Simulation summary

Within rev-vdW-DF2, the reaction Mo((CH3)3CN)* → Mo(CH3C(CH2)(CH3)N)* + H* on Mo(321) (remark: this method missed its lab check) is found to have a transition-state energy relative to the adsorbed reactant of 0.73 eV.
Within rev-vdW-DF2, the reaction cyclo[C(C(C)2)CCC(CH3)(O)CHCH]* → cyclo[C(CC)CCC(CH3)(O)CHCH]* + C* on Ru(10-11) (remark: this method missed its lab check) is found to have a transition-state energy relative to the adsorbed reactant of 0.72 eV.